First-principles data

| Formula | Symmetry | System | Functional | Remark | Result |
|---|---|---|---|---|---|
| Sr2CaPtO6 | P21/c | at 300 K | DFT (r2SCAN) | - | a-axis phonon thermal conductivity κ_ph 2.3 W/m-K; lattice contribution to the b-axis thermal conductivity 2.4 W/m-K; lattice part of the thermal conductivity along c 2.6 W/m-K |
| CuIn2AsTe2 | I-4m2 | at 600 K | r2SCAN+rVV10 | - | a-axis phonon thermal conductivity κ_ph 4.2 W/m-K; lattice contribution to the b-axis thermal conductivity 4.2 W/m-K; lattice part of the thermal conductivity along c 2.9 W/m-K |
| Ag2MgF8 | P21/c | at 600 K | DFT (r2SCAN) | - | a-axis phonon thermal conductivity κ_ph 1.6 W/m-K; lattice contribution to the b-axis thermal conductivity 0.66 W/m-K; lattice part of the thermal conductivity along c 1.4 W/m-K |
| NaSnN | P63mc | at 300 K | r2SCAN+rVV10 | - | a-axis phonon thermal conductivity κ_ph 21 W/m-K; lattice contribution to the b-axis thermal conductivity 21 W/m-K; lattice part of the thermal conductivity along c 4.6 W/m-K |
| TiSe3 | P21/m | at 300 K | r2SCAN+rVV10 | - | κ_L 3.5 W/m-K; isotopically pure κ_ph 3.6 W/m-K; lattice thermal conductivity at a crystallite size of 100 nm 2.7 W/m-K; thermal diffusivity of the lattice 2.0 mm²/s; C_V per unit volume 1.79 MJ/(m³ K); anharmonic phonon linewidth as a percentage of phonon frequency (weighted by heat capacity) 3.4 |
| CoMn2Ti2S8 | C2/m | at 300 K | DFT (r2SCAN) | metallic, and in good metals electrons carry most of the heat; the lattice part leaves out scattering by electrons, so may be too high | κ_L 2.6 W/m-K; isotopically pure κ_ph 2.6 W/m-K; lattice thermal conductivity at a crystallite size of 100 nm 2.1 W/m-K; thermal diffusivity of the lattice 1.2 mm²/s; C_V per unit volume 2.13 MJ/(m³ K); anharmonic phonon linewidth as a percentage of phonon frequency (weighted by heat capacity) 3.4 |
| Ca3IrN3 | Cmcm | at 300 K | DFT (r2SCAN) | - | κ_L 5.9 W/m-K; isotopically pure κ_ph 5.9 W/m-K; lattice thermal conductivity at a crystallite size of 100 nm 3.7 W/m-K; thermal diffusivity of the lattice 2.7 mm²/s; C_V per unit volume 2.21 MJ/(m³ K); anharmonic phonon linewidth as a percentage of phonon frequency (weighted by heat capacity) 1.6 |
| UVO5 | Pbcm | at 600 K | r2SCAN+U | - | a-axis phonon thermal conductivity κ_ph 4.7 W/m-K; lattice contribution to the b-axis thermal conductivity 1.9 W/m-K; lattice part of the thermal conductivity along c 3.6 W/m-K |